r2SCAN run on Li2PtIn (F-43m) finished: E_f = -0.63 eV per atom